Simulation summary

the tetragonal Sr2MgWO6(100) surface (I4/m, No. 87) (5.6-Å-thick slab) was studied in MACE-MPA-0 (machine-learned potential), where its surface formation energy equals 1.1 J m-2.
Within PET-OMat-S (machine-learned potential), the orthorhombic GaAl2PAs2(010) surface (Imm2, No. 44) (12.0-Å-thick slab) is found to have a surface formation energy of 0.7 J m-2.